DFT results

Compound	System	Theory	Remark	Result
α-cristobalite SiO2(101) surface with 4.9 single silanol groups/nm²	reaction O-H* + SiMe2Cl2 → O-SiMe2Cl* + HCl (first ligand exchange), lateral cell size 1.63 nm²	RPBE//r2SCAN+rVV10	not checked against measurements	reactant E_ad (negative for exothermic adsorption) 0.14 eV; ΔE from infinitely separated reactants to infinitely separated products -0.01 eV; E_rxn at the preferred site among those considered (non-interacting reactants to non-interacting products) -0.03 eV; ΔE (separated reactants → adsorbed products, before desorption) 0.28 eV; E_des of the gas-phase product -0.29 eV
Ge(111) with a monolayer of H (one on each outermost Ge atom)	etch step (*Ge)Ge(OH)3 + H2O(g) → *GeH + Ge(OH)4(g) (H2O breaking the last Ge-Ge back bond; once the site has reacted with 2 H2O), 1.25 nm² slab model	rev-vdW-DF2//r2SCAN+rVV10	not checked against measurements	initial-state adsorption energy E_ad (negative for binding) -0.46 eV